Calculated properties

Formula, Symmetry, System, Theory, Remark, Result
4H-silicon carbide, -, "complex of a substitutional F impurity at the C site and a substitutional Ti impurity at the Si site, in its lowest form at each charge", DFT (r2SCAN), not checked against measurements, lowest principal value of the elastic dipole (positive if it expands the crystal) (charge 0) 1.7 eV; middle principal value of the elastic dipole (positive if it expands the crystal) (charge 0) 5.3 eV; highest principal value of the elastic dipole (positive if it expands the crystal) (charge 0) 34.7 eV
monoclinic hafnium oxide, "P2_1/c, #14", "complex of a substitutional F impurity at the O site and a substitutional Sr impurity at the Hf site, in its lowest form at each charge", hybrid DFT (HSE06), not checked against measurements, "lowest principal value of the elastic dipole (positive if it expands the crystal) (charge -1, Fermi level at the valence band top) 12.4 eV; middle principal value of the elastic dipole (positive if it expands the crystal) (charge -1, Fermi level at the valence band top) 16.3 eV; highest principal value of the elastic dipole (positive if it expands the crystal) (charge -1, Fermi level at the valence band top) 24.1 eV"